Calculated properties

Compound; Case; Functional; Remark; Result
SiH4 adsorbed on a bare ZrN(100) slab; coverage 0.73 × 10¹⁴ cm⁻², molecular state; r2SCAN+rVV10; the program warned about an electronic state; "net Bader charge on the adsorbate -0.05 e; work function change on adsorption 0.27 eV"
SiFI adsorbate on TaSi2(10-12), Si-terminated; -; rev-vdW-DF2; -; "net Bader charge on the adsorbate -0.28 e; work function change on adsorption (one adsorbate per 1.53 nm²) -0.07 eV; highest harmonic wavenumber of the adsorbate 826 cm-1"
RuCp2 adsorbed on Si0.5Ge0.5(100)-(2×1), with one Cl on each dimer atom; coverage 0.82 × 10¹⁴ cm⁻², molecular state; r2SCAN+rVV10; "the gap nearly closes, so it's sensitive to the cell and method; one random arrangement of the alloy"; "net Bader charge on the adsorbate 0.06 e; vacuum level shift on adsorption -0.30 eV"
Si(OEt)4 adsorbed on bare TiN(100); coverage 0.86 per nm², intact; r2SCAN+rVV10; -; "net Bader charge on the adsorbate -0.05 e; work function change on adsorption -0.55 eV"
atomic chlorine adsorbed on rhodium (211) with chlorine preadsorbed at 3.7 atoms/nm²; lateral cell area: 1.07 nm²; rev-vdW-DF2; -; "net Bader charge on the adsorbate -0.38 e; work function change on adsorption 0.00 eV; highest harmonic wavenumber of the adsorbate 261 cm-1"
HI adsorbed at the bare (0001) face of α-Al2O3; coverage 0.73 × 10¹⁴ cm⁻², molecular state; r2SCAN+rVV10; at best metastable, as a reacted form is lower in r2SCAN+rVV10; "net Bader charge on the adsorbate 0.04 e; vacuum level shift on adsorption -0.52 eV"
Al(CH3)3Br adsorbate on Al3Ti(110), Al-terminated; -; rev-vdW-DF2; -; "net Bader charge on the adsorbate -0.85 e; work function change on adsorption (one adsorbate per 1.4 nm²) 0.44 eV; highest harmonic wavenumber of the adsorbate 3043 cm-1"
CH3CH(CH3)NC(CH2)NCH(CH3)CH3 adsorbed on Ni/Si-terminated NiSi(111); -; rev-vdW-DF2; -; "net Bader charge on the adsorbate -1.34 e; work function change on adsorption (one adsorbate per 1.54 nm²) -0.93 eV; highest harmonic wavenumber of the adsorbate 3156 cm-1"